| Compound | Case | Method | Remark | Binding energy of occupied level 1 (counted from the highest, with levels of like energy grouped) [eV] | Binding energy of occupied level 2 (counted from the highest, with levels of like energy grouped) [eV] | Binding energy of occupied level 3 (counted from the highest, with levels of like energy grouped) [eV] | Binding energy of occupied level 4 (counted from the highest, with levels of like energy grouped) [eV] | Binding energy of occupied level 5 (counted from the highest, with levels of like energy grouped) [eV] | Binding energy of occupied level 6 (counted from the highest, with levels of like energy grouped) [eV] |
|---|---|---|---|---|---|---|---|---|---|
| gaseous Pt(CO)2(OH2) | name: aquadicarbonylplatinum | G0W0@ωB97X-D3(BJ)//ωB97X-D3(BJ) | not checked against measurements | 8.7 | 9.0 | 9.1 | 10.0 | 13.5 | 15.0 |